Nb5Mn [P4/mmm], uniaxial [100] strain of +2% | PET-OMat-S (machine-learned potential) | strain energy per atom: 3.611 meV atom⁻¹ | tension-positive uniaxial stress: 3.336 GPa
FePt5 [C2/m], -2% (100) biaxial strain | PET-OMat-S (machine-learned potential) | strain energy per atom: 8.436 meV atom⁻¹ | average of the two in-plane principal stresses (tension taken as positive): -3.936 GPa
AlGaO3 [C2/c], +1.6% (001) biaxial strain | PET-OMAD-S (machine-learned potential) | strain energy per atom: 4.938 meV atom⁻¹ | average of the two in-plane principal stresses (tension taken as positive): 4.856 GPa
B2Al2NP3 [P3m1], uniaxial [11-20] strain of +0.5% | r2SCAN meta-GGA | strain energy per atom: 0.213 meV atom⁻¹ | tension-positive uniaxial stress: 1.221 GPa
ordered PtSn0.5Ge0.5Se [P21], -4.5% (001) biaxial strain | r2SCAN meta-GGA | strain energy per atom: 74.97 meV atom⁻¹ | average of the two in-plane principal stresses (tension taken as positive): -14.08 GPa
V4Pd5Pt3 [C2], +4.5% biaxial strain in the (001) plane, other dimensions held | PET-OMat-S (machine-learned potential) | strain energy per atom: 70.31 meV atom⁻¹ | average of the two in-plane principal stresses (tension taken as positive): 15.42 GPa
C3H12AlN [R3m], +2.4% (11-20) biaxial strain | PET-OMat-S+D3(BJ) (machine-learned potential) | strain energy per atom: 0.456 meV atom⁻¹ | average of the two in-plane principal stresses (tension taken as positive): 0.299 GPa
Hf4ZrN4 [I4/m], biaxially strained by -1.5% in the (001) plane, cell otherwise fixed | PET-MAD-S 1.6 (machine-learned potential) | strain energy per atom: 10.21 meV atom⁻¹ | average of the two in-plane principal stresses (tension taken as positive): -8.706 GPa